- Sr6TaO8 (space group Fm-3m, #225): SevenNet-l3i5 (machine-learned potential) min. optical phonon freq. at Γ (imag. as negative) 59.10 cm⁻¹
- Al8Sn (space group I4/mmm): PBEsol+D3(BJ) formation energy 0.05 eV/atom
- LuCu4Al8 (space group I4/mmm): r²SCAN volume per atom 14.8 Å3/atom
- RuAl2 (space group I4/mmm, #139), (100) in-plane biaxial strain of -1.5%: r²SCAN volume per atom 13.4 Å3/atom
- As2O3 (arsenic(III) oxide) (space group P21/m, #11): HSE06+D3(BJ) calculated direct gap Eg,dir 4.934 eV; vs measured: As2O3 (monoclinic, P21/c): band gap = 4.0 eV
- PtNi7 (space group P-6m2, #187), uniaxial strain ∥ [11-20]: +1%: SevenNet-0 (machine-learned potential) energy difference ΔE with respect to the unstrained lattice 0.661 meV/atom, uniaxial stress (tension positive) 1.809 GPa
- LaGeTaO6 (space group P42nm, #102): OFR2 mh* (harmonic average over directions) 4.285 m₀
- Nb3W7 (space group C2/m, #12): r²SCAN density of states within about 0.2 eV of the Fermi energy 0.417 states/eV per atom
- NiAuIn (space group Imma, #74), uniaxial strain ∥ [010]: -0.8%: PBEsol+DMFT maximum PM-phase persistent d-shell moment 0.082 μB, largest instantaneous d-shell moment m_inst 0.980 μB, quasi-particle mass in units of the bare band mass 1.305
- CuNiAl12 (space group R-3, #148), uniaxial strain ∥ [11-20]: -1.5%: r²SCAN cell parameter along the c axis 13.62 angstrom, density 3.559 g cm⁻³, average distance from each atom to its closest neighbor 2.694 angstrom, shortest center-to-vertex distance in the Cu coordination polyhedron 2.712 angstrom, longest Cu bond length in the first coordination shell 2.790 angstrom
- AgH4C2N3Se2 (space group P21/c): rVV10 average electron effective mass 0.95 m₀
- β-digallium triselenide (space group Cc, #9), uniaxial strain ∥ [001]: -1%: r²SCAN mh* (harmonic average over directions) 0.400 m₀, energy difference ΔE with respect to the unstrained lattice 0.636 meV/atom, uniaxial stress (tension positive) -0.739 GPa
- In2Ga2STe5 (space group Cm), +4.5% biaxial strain in the (100) plane, other dimensions held: HSE06 average distance from each atom to its closest neighbor 2.617 angstrom, shortest center-to-vertex distance in the S coordination polyhedron 2.527 angstrom, longest S bond length in the first coordination shell 2.619 angstrom
- Ag2ZnSnSe3Te (space group Cm, #8): PBEsol formation energy -0.26 eV/atom
- InGa5BN7 (space group R3m, #160): PET-OMAD-S (machine-learned potential) volume per atom 11.2 Å3/atom
- PtZrVTe6 (space group Cm): r2SCAN+rVV10 magnetization M 0.18 μB/atom